Computed values

1. L12 Pt3Ti, in the TiAl3 lattice: DFT (PBEsol) shear modulus (VRH average) 107.8 GPa, Hill Young's modulus E_H 277.7 GPa, stiffness matrix element C11 324.4 GPa, stiffness matrix element C12 166.0 GPa, stiffness matrix element C44 132.5 GPa, polycrystalline Poisson's ratio ν (Hill average) 0.288